Computed values

Formula & System & Theory & Remark & Result \\
\hline
Re diffusion along the coincidence interface of Ir(111) with Ti-terminated TiN(111) & matched at 16:13 surface cells, rotated by 13.9°, TiN strained by 0.8% and 0.8% & PBEsol & the same calculation in r2SCAN missed its lab check; an idealized interface & relative stability of substitutional Re (energy above the lowest-energy Re state there) 0.00 eV \\
Re diffusion in bulk Ru & - & RPBE & the same calculation in r2SCAN missed its lab check & relative stability of substitutional Re (energy above the lowest-energy Re state there) 0.00 eV; excess energy of the Re_Ru–V_Ru defect complex over the most favorable Re state there 2.67 eV \\